Calculated properties

Zn on Si's site next to interstitial F in diamond cubic Si (Fd-3m) (charge 0, spin 1/2, about Cs symmetry, nucleus: Si with 4 Si at 2.35 to 2.36 Å, 5.77 Å from the atom with the most spin) was studied in PBEsol on HSE06 geometries, where its ∫(ρ↑ − ρ↓) dV over the atom's Voronoi cell equals 0.013 electrons.